First-principles data

Task: estimate the r2SCAN meta-GGA result for barium copper magnesium sulfide (BaCuMg₂S₄) (space group Cmcm, orthorhombic).
Answer: 44 component of the elastic stiffness tensor in Voigt notation 21.3 GPa, 55 component of the elastic stiffness tensor in Voigt notation 25.9 GPa and 66 component of the elastic stiffness tensor in Voigt notation 40.8 GPa

Q: What does r2SCAN meta-GGA give for Pb₂TeO₅ (space group C2/c, monoclinic)?
A: The 11 component of the elastic stiffness tensor in Voigt notation is 102 GPa, the 12 component of the elastic stiffness tensor in Voigt notation is 55.3 GPa, the 13 component of the elastic stiffness tensor in Voigt notation is 64.6 GPa, the 22 component of the elastic stiffness tensor in Voigt notation is 118 GPa, the 23 component of the elastic stiffness tensor in Voigt notation is 47.3 GPa and the 33 component of the elastic stiffness tensor in Voigt notation is 190 GPa.

Task: estimate the r²SCAN+rVV10 result for CrTeSe (space group P21/m).
Answer: 46 component of the elastic stiffness tensor in Voigt notation -5.7 GPa

Task: estimate the r2SCAN meta-GGA result for lanthanum nickel carbide (La₄Ni₂C₅) (space group Pmm2, orthorhombic).
Answer: 44 component of the elastic stiffness tensor in Voigt notation 51.1 GPa, 55 component of the elastic stiffness tensor in Voigt notation 37.5 GPa and 66 component of the elastic stiffness tensor in Voigt notation 51.1 GPa

Q: What does r2SCAN meta-GGA give for Zr₅C₃As₂ (space group R-3m, rhombohedral)?
A: The 11 component of the elastic stiffness tensor in Voigt notation is 301 GPa, the 12 component of the elastic stiffness tensor in Voigt notation is 102 GPa, the 13 component of the elastic stiffness tensor in Voigt notation is 121 GPa, the 33 component of the elastic stiffness tensor in Voigt notation is 335 GPa, the 44 component of the elastic stiffness tensor in Voigt notation is 146 GPa and the 14 component of the elastic stiffness tensor in Voigt notation is 1.8 GPa.

Task: estimate the r2SCAN meta-GGA result for lanthanum magnesium manganese selenide (La₂MgMnSe₅) (space group Cmc2₁, orthorhombic).
Answer: 44 component of the elastic stiffness tensor in Voigt notation 23.5 GPa, 55 component of the elastic stiffness tensor in Voigt notation 33.2 GPa and 66 component of the elastic stiffness tensor in Voigt notation 31.0 GPa

Task: estimate the r²SCAN+rVV10 result for BaAu₂AsSe₄ (space group I222, orthorhombic).
Answer: 11 component of the elastic stiffness tensor in Voigt notation 57.4 GPa, 12 component of the elastic stiffness tensor in Voigt notation 30.5 GPa, 13 component of the elastic stiffness tensor in Voigt notation 21.1 GPa, 22 component of the elastic stiffness tensor in Voigt notation 38.3 GPa, 23 component of the elastic stiffness tensor in Voigt notation 27.1 GPa and 33 component of the elastic stiffness tensor in Voigt notation 45.2 GPa

Task: estimate the r2SCAN meta-GGA result for Sc₃ZrZn₈ intermetallic (space group P3m1, trigonal).
Answer: 11 component of the elastic stiffness tensor in Voigt notation 181 GPa, 12 component of the elastic stiffness tensor in Voigt notation 54.3 GPa, 13 component of the elastic stiffness tensor in Voigt notation 53.2 GPa, 33 component of the elastic stiffness tensor in Voigt notation 175 GPa, 44 component of the elastic stiffness tensor in Voigt notation 60.7 GPa and 14 component of the elastic stiffness tensor in Voigt notation -1.8 GPa

Q: What does r2SCAN meta-GGA give for Ga2SeS2 (space group Cc)?
A: The 44 component of the elastic stiffness tensor in Voigt notation is 28.3 GPa, the 55 component of the elastic stiffness tensor in Voigt notation is 25.3 GPa, the 66 component of the elastic stiffness tensor in Voigt notation is 20.3 GPa, the 15 component of the elastic stiffness tensor in Voigt notation is -3.0 GPa, the 25 component of the elastic stiffness tensor in Voigt notation is -1.2 GPa and the 35 component of the elastic stiffness tensor in Voigt notation is -4.4 GPa.

Task: estimate the r2SCAN meta-GGA result for Pb2VO2F5 (space group P-1).
Answer: 44 component of the elastic stiffness tensor in Voigt notation 18.3 GPa, 55 component of the elastic stiffness tensor in Voigt notation 33.6 GPa, 66 component of the elastic stiffness tensor in Voigt notation 20.6 GPa, 14 component of the elastic stiffness tensor in Voigt notation -4.2 GPa, 15 component of the elastic stiffness tensor in Voigt notation -8.4 GPa and 16 component of the elastic stiffness tensor in Voigt notation -9.1 GPa

Task: estimate the r2SCAN meta-GGA result for HfZr2N (space group Immm).
Answer: 44 component of the elastic stiffness tensor in Voigt notation 89.7 GPa, 55 component of the elastic stiffness tensor in Voigt notation 14.8 GPa and 66 component of the elastic stiffness tensor in Voigt notation 78.9 GPa

Task: estimate the r2SCAN meta-GGA result for dysprosium iron carbide (Dy₂FeC₄) (space group Ibam, orthorhombic).
Answer: 11 component of the elastic stiffness tensor in Voigt notation 324 GPa, 12 component of the elastic stiffness tensor in Voigt notation 143 GPa, 13 component of the elastic stiffness tensor in Voigt notation 50.4 GPa, 22 component of the elastic stiffness tensor in Voigt notation 208 GPa, 23 component of the elastic stiffness tensor in Voigt notation 68.0 GPa and 33 component of the elastic stiffness tensor in Voigt notation 364 GPa

Q: What does r²SCAN+rVV10 give for Tl₂CS₃ (space group C2/c, monoclinic)?
A: The 11 component of the elastic stiffness tensor in Voigt notation is 40.0 GPa, the 12 component of the elastic stiffness tensor in Voigt notation is 21.0 GPa, the 13 component of the elastic stiffness tensor in Voigt notation is 17.3 GPa, the 22 component of the elastic stiffness tensor in Voigt notation is 23.2 GPa, the 23 component of the elastic stiffness tensor in Voigt notation is 11.3 GPa and the 33 component of the elastic stiffness tensor in Voigt notation is 37.9 GPa.

Task: estimate the r2SCAN meta-GGA result for Ta2Nb (space group I4/mmm).
Answer: 11 component of the elastic stiffness tensor in Voigt notation 272 GPa, 12 component of the elastic stiffness tensor in Voigt notation 152 GPa, 13 component of the elastic stiffness tensor in Voigt notation 155 GPa, 33 component of the elastic stiffness tensor in Voigt notation 272 GPa, 44 component of the elastic stiffness tensor in Voigt notation 53.3 GPa and 66 component of the elastic stiffness tensor in Voigt notation 52.1 GPa

Q: What does r2SCAN meta-GGA give for YRu₂GeC (space group Cmcm, orthorhombic)?
A: The 11 component of the elastic stiffness tensor in Voigt notation is 229 GPa, the 12 component of the elastic stiffness tensor in Voigt notation is 142 GPa, the 13 component of the elastic stiffness tensor in Voigt notation is 134 GPa, the 22 component of the elastic stiffness tensor in Voigt notation is 315 GPa, the 23 component of the elastic stiffness tensor in Voigt notation is 124 GPa and the 33 component of the elastic stiffness tensor in Voigt notation is 298 GPa.

Task: estimate the r2SCAN meta-GGA result for calcium lanthanum scandium oxide (CaLa₇Sc₈O₂₄) (space group Pm, monoclinic).
Answer: 46 component of the elastic stiffness tensor in Voigt notation -4.9 GPa

Task: estimate the r2SCAN meta-GGA result for cobalt rhodium arsenide (CoRhAs₆) (space group C2/m, monoclinic).
Answer: 11 component of the elastic stiffness tensor in Voigt notation 240 GPa, 12 component of the elastic stiffness tensor in Voigt notation 54.8 GPa, 13 component of the elastic stiffness tensor in Voigt notation 74.3 GPa, 22 component of the elastic stiffness tensor in Voigt notation 253 GPa, 23 component of the elastic stiffness tensor in Voigt notation 63.9 GPa and 33 component of the elastic stiffness tensor in Voigt notation 245 GPa

Task: estimate the r2SCAN meta-GGA result for Sc6C3Se2 (space group C2/m).
Answer: 44 component of the elastic stiffness tensor in Voigt notation 64.3 GPa, 55 component of the elastic stiffness tensor in Voigt notation 68.0 GPa, 66 component of the elastic stiffness tensor in Voigt notation 75.3 GPa, 15 component of the elastic stiffness tensor in Voigt notation -10.1 GPa, 25 component of the elastic stiffness tensor in Voigt notation 10.8 GPa and 35 component of the elastic stiffness tensor in Voigt notation 0.3 GPa

Task: estimate the r²SCAN+rVV10 result for calcium bismuth sulfide (CaBi₂S₄) (space group Cmcm, orthorhombic).
Answer: 44 component of the elastic stiffness tensor in Voigt notation 22.2 GPa, 55 component of the elastic stiffness tensor in Voigt notation 14.9 GPa and 66 component of the elastic stiffness tensor in Voigt notation 45.0 GPa

Q: What does r2SCAN meta-GGA give for Mg2Pd2Zn3 (space group C2/m)?
A: The 44 component of the elastic stiffness tensor in Voigt notation is 43.8 GPa, the 55 component of the elastic stiffness tensor in Voigt notation is 27.2 GPa, the 66 component of the elastic stiffness tensor in Voigt notation is 29.8 GPa, the 15 component of the elastic stiffness tensor in Voigt notation is 2.6 GPa, the 25 component of the elastic stiffness tensor in Voigt notation is 13.1 GPa and the 35 component of the elastic stiffness tensor in Voigt notation is 15.9 GPa.

Q: What does r2SCAN meta-GGA give for Sr5Bi3O12 (space group P-1)?
A: The 44 component of the elastic stiffness tensor in Voigt notation is 55.8 GPa, the 55 component of the elastic stiffness tensor in Voigt notation is 46.0 GPa, the 66 component of the elastic stiffness tensor in Voigt notation is 63.1 GPa, the 14 component of the elastic stiffness tensor in Voigt notation is -2.6 GPa, the 15 component of the elastic stiffness tensor in Voigt notation is -2.0 GPa and the 16 component of the elastic stiffness tensor in Voigt notation is -4.1 GPa.

Task: estimate the r²SCAN+U result for MnFe(PO₄)₂ (space group Pmn2₁, orthorhombic).
Answer: 44 component of the elastic stiffness tensor in Voigt notation 51.6 GPa, 55 component of the elastic stiffness tensor in Voigt notation 31.7 GPa and 66 component of the elastic stiffness tensor in Voigt notation 29.3 GPa

Task: estimate the r2SCAN meta-GGA result for yttrium silicide (Y₂Si₃) (space group Imm2, orthorhombic).
Answer: 11 component of the elastic stiffness tensor in Voigt notation 169 GPa, 12 component of the elastic stiffness tensor in Voigt notation 69.5 GPa, 13 component of the elastic stiffness tensor in Voigt notation 50.5 GPa, 22 component of the elastic stiffness tensor in Voigt notation 127 GPa, 23 component of the elastic stiffness tensor in Voigt notation 30.9 GPa and 33 component of the elastic stiffness tensor in Voigt notation 157 GPa

Q: What does r2SCAN meta-GGA give for LaNiAl₁₁ intermetallic (space group C2/m, monoclinic)?
A: The 46 component of the elastic stiffness tensor in Voigt notation is -8.1 GPa.

Task: estimate the r2SCAN meta-GGA result for Sc₂Pt₉In intermetallic (space group P4/mmm, tetragonal).
Answer: 11 component of the elastic stiffness tensor in Voigt notation 309 GPa, 12 component of the elastic stiffness tensor in Voigt notation 174 GPa, 13 component of the elastic stiffness tensor in Voigt notation 174 GPa, 33 component of the elastic stiffness tensor in Voigt notation 304 GPa, 44 component of the elastic stiffness tensor in Voigt notation 101 GPa and 66 component of the elastic stiffness tensor in Voigt notation 107 GPa

Task: estimate the r2SCAN meta-GGA result for La₂SiO₄Te (space group Pbcm, orthorhombic).
Answer: 44 component of the elastic stiffness tensor in Voigt notation 50.4 GPa, 55 component of the elastic stiffness tensor in Voigt notation 45.7 GPa and 66 component of the elastic stiffness tensor in Voigt notation 42.5 GPa

Q: What does r²SCAN+U give for Ni₅(PO₄)₄ (space group P-1, triclinic)?
A: The 45 component of the elastic stiffness tensor in Voigt notation is 14.2 GPa, the 46 component of the elastic stiffness tensor in Voigt notation is -10.3 GPa and the 56 component of the elastic stiffness tensor in Voigt notation is 5.5 GPa.

Q: What does r²SCAN+rVV10 give for La₆Bi₂TeSe₃ (space group C2/m, monoclinic)?
A: The 11 component of the elastic stiffness tensor in Voigt notation is 151 GPa, the 12 component of the elastic stiffness tensor in Voigt notation is 19.2 GPa, the 13 component of the elastic stiffness tensor in Voigt notation is 24.6 GPa, the 22 component of the elastic stiffness tensor in Voigt notation is 109 GPa, the 23 component of the elastic stiffness tensor in Voigt notation is 65.4 GPa and the 33 component of the elastic stiffness tensor in Voigt notation is 103 GPa.

Q: What does r2SCAN meta-GGA give for Zr5Ru4Cu (space group P4/mmm)?
A: The 11 component of the elastic stiffness tensor in Voigt notation is 321 GPa, the 12 component of the elastic stiffness tensor in Voigt notation is 105 GPa, the 13 component of the elastic stiffness tensor in Voigt notation is 111 GPa, the 33 component of the elastic stiffness tensor in Voigt notation is 277 GPa, the 44 component of the elastic stiffness tensor in Voigt notation is 65.6 GPa and the 66 component of the elastic stiffness tensor in Voigt notation is 61.8 GPa.

Q: What does r2SCAN meta-GGA give for Y₄N₂Te₂S (space group C2/m, monoclinic)?
A: The 11 component of the elastic stiffness tensor in Voigt notation is 92.6 GPa, the 12 component of the elastic stiffness tensor in Voigt notation is 37.9 GPa, the 13 component of the elastic stiffness tensor in Voigt notation is 26.3 GPa, the 22 component of the elastic stiffness tensor in Voigt notation is 142 GPa, the 23 component of the elastic stiffness tensor in Voigt notation is 33.2 GPa and the 33 component of the elastic stiffness tensor in Voigt notation is 120 GPa.

Q: What does r2SCAN meta-GGA give for strontium aluminum silicide (SrAl₃Si) (space group I4mm, tetragonal)?
A: The 11 component of the elastic stiffness tensor in Voigt notation is 83.4 GPa, the 12 component of the elastic stiffness tensor in Voigt notation is 41.5 GPa, the 13 component of the elastic stiffness tensor in Voigt notation is 50.1 GPa, the 33 component of the elastic stiffness tensor in Voigt notation is 111 GPa, the 44 component of the elastic stiffness tensor in Voigt notation is 53.7 GPa and the 66 component of the elastic stiffness tensor in Voigt notation is 32.9 GPa.

Q: What does r2SCAN meta-GGA give for barium palladium germanide (BaPd₅Ge₂) (space group Immm, orthorhombic)?
A: The 11 component of the elastic stiffness tensor in Voigt notation is 132 GPa, the 12 component of the elastic stiffness tensor in Voigt notation is 75.8 GPa, the 13 component of the elastic stiffness tensor in Voigt notation is 66.3 GPa, the 22 component of the elastic stiffness tensor in Voigt notation is 198 GPa, the 23 component of the elastic stiffness tensor in Voigt notation is 67.3 GPa and the 33 component of the elastic stiffness tensor in Voigt notation is 132 GPa.